Calculated properties

ZnSn2Mg3O6 in Pm, No. 6
functional: rVV10
theoretical maximum bandgap in the neighbourhood of the Fermi energy: 1.919 eV
theoretical energy separation between the highest filled and lowest empty states: 1.919 eV

L10 CuAu(101) surface, 6.6 Å slab
functional: r²SCAN
E_surf: 1.13 J/m^2

ZnNi2Mo, (110)-cut slab, thickness ≈ 7 Å, W substituted for the outermost Mo
functional: HISS
density of electronic states g(E) within roughly 0.2 eV on either side of the Fermi level: 0.393 states/eV per atom

ordered Al1.5In0.5Se5 in P1, No. 1
functional: rev-vdW-DF2
V/N: 25.7 Å^3/atom

Ir6RuCr in P4/mmm, No. 123, Ag-on-Ir substitution (site 1 of 2), sublattice concentration 1/24
functional: PBEsol+DMFT
long-time d-shell moment in the paramagnet (maximum over sites): 1.496 μB
largest instantaneous d-shell magnetic moment: 2.516 μB

V2Sr2BaO8 in R3m, No. 160
functional: MS0
remark: doubtful: it includes the strain energy of another functional's geometry
excess enthalpy over a mechanical mixture of R-3m Ba3V2O8 and R-3m Sr3V2O8: 15.95 meV/atom

Ti3TaAl2N2 in P3m1, C substituting for N (next to 3 Ta and 3 Ti), 1 in 8
functional: r²SCAN+D3(BJ)
remark: doubtful
ΔE_sub: 1.19 eV

TaLaN2O in Pmc2_1, No. 26, neutral Ta monovacancy, pure-element reservoirs, 40-atom supercell
functional: PBEsol
remark: doubtful
formation energy: 12.99 eV

Sc4SiPS2(100) surface in I-4m2, No. 119, 7.9 Å slab
functional: MACE-MPA-0 (machine-learned potential)
E_surf: 0.74 J/m^2

Ga2Ni6N in Fm-3m, No. 225
functional: PBEsol
E_form: -0.31 eV per atom

Cu2Ni5Ti in I4/mmm, No. 139
functional: HSE06
remark: doubtful: it includes the strain energy of another functional's geometry
E_form: -0.13 eV per atom

sodium bifluoride in Pnnm, No. 58, neutral Na monovacancy, pure-element reservoirs, 32-atom supercell
functional: LDA
remark: doubtful: it includes the strain energy of another functional's geometry
formation energy: 7.39 eV

Sr5CaSeTe5 in Cm
functional: revPBE0
theoretical band gap Eg: 3.22 eV

Ba3Au4Cu2 in C2/m, (010) surface, 9.2 Å film
functional: MACE-MPA-0 (machine-learned potential)
E_surf: 0.58 J/m^2

Tl5F3Br2(010) surface in C2/m, No. 12, 6.4 Å slab
functional: HSE03+SOC
VBM depth below vacuum: 5.76 eV

MgRh2 in Fd-3m, Ca substituting for Mg, 1 in 8
functional: HSE12s
density of electronic states g(E) within roughly 0.4 eV on either side of the Fermi level: 0.536 states/eV per atom